RbMgVCl6 (C2)
functional: r2SCAN+U+rVV10
electron mass (at 2° from the normal to the bc plane): 6.6 m_e
electron mass (along b): 9.7 m_e

Np2C3 (I-43d)
functional: DFT (r2SCAN)
computed band gap: 0.00 eV